Computed values

CsScI₄ in I4₁/a was studied in r2SCAN+rVV10, where its theoretical energy band gap equals 3.18 eV.
Within DFT (PBEsol), Au₂Cd in Immm (wavelength: 633, thickness: 10) is found to have a lowest principal plasma energy of 8.62 eV, a principal plasma energy ratio ħω_p,mid/ħω_p,max of 0.98, a R(633 nm) of 79 %, a plasmonic quality factor −ε_1/ε_2 at 633 nm of 1.92, a L* value of 87 and a color coordinate a* of 1.
BaSmO(BO₃) in P-6m2 was studied in HSE06 hybrid DFT (remark: 4f levels left out), where its theoretical energy band gap equals 5.04 eV.
LiCdAsS₃ in Cc was studied in r2SCAN meta-GGA, where its mass density equals 3.67 g cm⁻³, its formation energy with respect to competing phases equals 17 meV per atom and its cohesion energy equals 3.12 eV/atom.
Within r2SCAN+rVV10, PdTeSe in Cc is found to have a magnetic moment of 0.00 Bohr magnetons per atom.
Within r2SCAN meta-GGA, Li₂MgSb in Fm-3m is found to have a spectral width of the transparent region above the lowest plasmon frequency of 0.00 eV, a photon-energy span of the hyperbolic band of 0.00 eV, a CIELAB chroma of 17, a L* value of 66, a color coordinate a* of 3 and a CIE 1976 colour parameter b* of -17.
CaMg₂Bi₂ in P6₃/mmc (compare: structure) was studied in LDA against the same structure, where its ΔE (LDA) relative to the lower-lying structure reported for this attempt equals 53 meV per atom.
LiMg₂Ni₂Sb₂ in R3m was studied in DFT (PBEsol), where its theoretical energy band gap equals 0.00 eV.